Calculated properties

- S on Si's site with added H near the interface of SiO2 on Si0.75Ge0.25(001) strained to Si, located in Si0.75Ge0.25, interface 1 at a distance of 3.9 Å: DFT-HSE06 (remark: one site in one model; shallow levels aren't counted) equilibrium trap charge state with the Fermi level at Ev of Si0.75Ge0.25 1 e, stable charge state for the Fermi level at the Si0.75Ge0.25 conduction band minimum 0.00 e
- Ti on Si's site near the interface of pseudomorphic Si0.75Ge0.25 on Si(001), depth 2.1 Å in Si0.75Ge0.25 from interface 1, 4 Si nearest neighbours: DFT-r2SCAN (remark: one site in one model; shallow levels aren't counted) equilibrium trap charge state with the Fermi level at Ev of Si0.75Ge0.25 0.00 e, stable charge state for the Fermi level at the Si0.75Ge0.25 conduction band minimum -1 e